Simulation summary

## Pd5VZn [P4/mmm, tetragonal]
TPSS results
average DOS within approximately ±0.2 eV of the Fermi level: 0.443 states/eV per atom

## AgCu2Sn [Ama2, orthorhombic]
PBEsol results
average DOS within approximately ±0.2 eV of the Fermi level: 0.264 states/eV per atom
modulus of rigidity (Hill average): 34.28 GPa
E_VRH: 93.49 GPa
VRH Poisson's ratio: 0.363
longitudinal wave speed c_L in a polycrystal: 4.097 km s⁻¹
transverse elastic wave velocity in the polycrystal: 1.897 km s⁻¹

## rhombohedral perovskite CuLaO3, uniaxially strained by -2.4% along [0001]
r²SCAN+SOC results
average DOS within approximately ±0.2 eV of the Fermi level: 0.253 states/eV per atom
energy relative to the unstrained structure: 4.675 meV/atom
axial stress under uniaxial loading (tensile positive): -5.464 GPa

## Ti2MoIr [Fm-3m]
vdW-DF2 results
average DOS within approximately ±0.2 eV of the Fermi level: 0.848 states/eV per atom
⟨v_F⟩: 3.882 10⁵ m/s

## Ni3Sc2Y [P4/mmm, tetragonal], fixed YSc2Pd3 cell
HSE06 results
average DOS within approximately ±0.2 eV of the Fermi level: 0.605 states/eV per atom

## CdNiPbPt [F-43m, cubic]
r2SCAN results
average DOS within approximately ±0.2 eV of the Fermi level: 0.496 states/eV per atom
⟨v_F⟩: 5.987 10⁵ m/s

## PdNi3Si4 [Amm2], +2% biaxial strain in the (100) plane, other dimensions held
HSE12s results
average DOS within approximately ±0.2 eV of the Fermi level: 0.202 states/eV per atom

## TaPtRhZn [I-4m2]
LDA results
average DOS within approximately ±0.2 eV of the Fermi level: 0.340 states/eV per atom
⟨v_F⟩: 3.317 10⁵ m/s